{"formula": "tetragonal Be8S3Se5", "sg": "No. 119", "xc": "r²SCAN+D4", "remark": "doubtful: it includes the strain energy of another functional's geometry", "energy of mixing from BeSe and BeS in the F-43m structure [meV/atom]": 15.25}